bare monoclinic ZrO2(-111), surface Zr atom (bonded to 5 O, and to 2 F of the adsorbate; 0.8 Å below the adsorbate-free surface's top heavy atom) beside reacted ClF3 (split into ClF (on O and Zr) and 2 × F (on Zr)), coverage 0.75 per nm² | PBEsol ΔSCF on r2SCAN+rVV10 geometries (remark: its lab check passed, but had no case like this; other products may be lower; less sure for a transition metal in a compound) | core-level Zr 3d5/2 binding-energy shift (relative to the substrate's own line) 0.20 eV